| Formula | Space group | Case | measured | Method | Remark | Result |
|---|---|---|---|---|---|---|
| Heusler AlRu2Ti | - | - | - | TM | - | D(E) averaged from about 0.2 eV below to about 0.2 eV above E_F 0.918 states/eV per atom; ⟨v_F⟩ 3.316 10⁵ m/s |
| BAl2Sb2As | No. 156 | - | - | HSE06 | - | enthalpy of formation 0.18 eV atom⁻¹ |
| RbPbI3 (rubidium lead iodide) | No. 167 | - | - | LDA | doubtful: it includes the strain energy of another functional's geometry | enthalpy of formation -1.24 eV atom⁻¹ |
| NiRhF6 (nickel rhodium fluoride) | No. 147 | - | - | PET-OMat-S (machine-learned potential) | - | compression modulus 36 GPa |
| BaNiPdP4 | I-4m2 | -0.5% uniaxial strain along [100] | - | MS0 | - | D(E) averaged from about 0.2 eV below to about 0.2 eV above E_F 0.347 states/eV per atom |
| SnCsI2Br perovskite | No. 123 | - | - | r²SCAN | - | harmonic mean of the directional hole effective masses 0.048 m_e |
| Ir2InB (iridium indium boride) | No. 63 | +1% uniaxial deformation along [010] | - | mBEEF | doubtful: the average over energy may be far from the value at the Fermi level itself, and can even change the other way | D(E) averaged from about 0.2 eV below to about 0.2 eV above E_F 0.306 states/eV per atom |
| CS2 | Pnma | at 2 GPa | - | MACE-MPA-0+D3(BJ) (machine-learned potential) | doubtful: it relaxed to a cell whose proportions differ from the given one's by over 8% | mean atomic volume 22.2 A^3/atom |
| matlockite-type CaFCl | - | - | - | r²SCAN | without LO-TO splitting | highest phonon wavenumber at q = 0 (without LO–TO splitting) 349 cm-1 |
| NbZr3Sb2As2 | No. 187 | - | - | SevenNet-0 (machine-learned potential) | - | mean atomic volume 21.8 A^3/atom |
| SnPbMg2Se2Te2 | P3m1 | - | - | PET-OMAD-S (machine-learned potential) | - | mean atomic volume 31.1 A^3/atom |
| Zr3FeSe6 | R-3 | - | - | PET-OMat-S (machine-learned potential) | - | frequency of the lowest Γ-point optical mode (negative values denote imaginary frequencies) 95.95 cm-1 |
| intermetallic Sr2PdAg | No. 225 | - | - | revTPSS | - | D(E) averaged from about 0.2 eV below to about 0.2 eV above E_F 0.506 states/eV per atom; ⟨v_F⟩ 6.322 10⁵ m/s |
| Mn2BaPSb | No. 107 | moments aligned ferromagnetically | - | PBEsol | - | mean atomic volume 20.5 A^3/atom |
| Cd3MnMg4S4Te4 | No. 8 | - | - | TPSSh | - | total magnetic moment per atom 0.31 μ_B/atom |
| CsCl-type CsBr | No. 221 | -1.6% (110) biaxial strain | unstrained CsBr (CsCl type, Pm-3m): band gap = 7.3 eV (mostly low-temperature values) | PBEsol | - | calculated energy gap 4.48 eV |
| Sr3Ga2As4 (strontium gallium arsenide) | No. 15 | +0.8% (100) biaxial strain | - | PBEsol | - | mean atomic volume 26.8 A^3/atom |
| GeSn2Zn3O6 | No. 99 | at 3 GPa | - | r²SCAN+rVV10 | - | unit cell dimension a 3.781 Å; lattice parameter c 11.41 Å; crystallographic density D_x 6.128 g/cm^3; nearest-neighbor distance averaged over all atoms 2.031 Å; minimum first-shell distance around Ge 2.096 Å; maximum first-shell bond length around germanium 2.096 Å |
| Sc2AlInTe6 (scandium aluminum indium telluride) | No. 8 | - | - | r²SCAN+D3(BJ) | - | D(E) averaged from about 0.2 eV below to about 0.2 eV above E_F 0.073 states/eV per atom |
| Ta2Cr | I4/mmm | - | - | PBEsol+DMFT | - | highest long-lived on-site d-electron moment in the paramagnetic (PM) phase 0.309 μ_B; maximum short-time (τ = 0) d-shell moment 1.871 μ_B; quasi-particle mass in units of the bare band mass 1.179 |
| Cd3Hg2ZnSe6 (cadmium mercury zinc selenide) | No. 156 | - | - | Stillinger-Weber (force field) | without LO-TO splitting | highest phonon wavenumber at q = 0 (without LO–TO splitting) 309 cm-1 |
| intermetallic Co2PdPtNi5 | No. 2 | P-1 ordered phase, 100% dissimilar pairs | - | HSE06 | doubtful: it includes the strain energy of another functional's geometry | enthalpy of formation -0.21 eV atom⁻¹ |
| W2Co3PtNi2 | Pmm2 | - | - | r²SCAN | - | calculated energy gap 0.00 eV |
| LiCa5Cd5Sn | Imm2 | - | - | HISS | - | calculated energy gap 0.00 eV |
| Lu2ZnGe2 | Immm | on the lattice of Lu2ZnSi2 | - | HSE12s+SOC | - | D(E) averaged from about 0.2 eV below to about 0.2 eV above E_F 0.484 states/eV per atom |
| elpasolite GaKCs2F6 | - | - | - | LDA | - | calculated minimum direct energy gap 6.070 eV |
| CdHg3Zn3Te7 (cadmium mercury zinc telluride) | No. 160 | +2.4% (0001) biaxial strain | - | SG4 | doubtful: the gap is so narrow that the bands may be crossed or inverted | calculated energy gap 0.04 eV |
| intermetallic Pd3Cd | No. 221 | fixed Pd3In cell | - | HSE06 | doubtful | ⟨v_F⟩ 6.038 10⁵ m/s |
| AuTi4AsN2 | No. 187 | - | - | MACE-MPA-0 (machine-learned potential) | - | frequency of the lowest Γ-point optical mode (negative values denote imaginary frequencies) 63.91 cm-1 |
| Mg2AgAlTe4 | I-42m | - | - | BEEF-vdW | - | mean atomic volume 33.5 A^3/atom |
| Sb2Se3 | - | atomically thin sheet | - | HSE06@PBE | - | electron affinity χ 4.13 eV |
| CdPb3SeTe3 | No. 8 | +1% (001) biaxial strain | - | HSE06 | - | calculated energy gap 1.08 eV |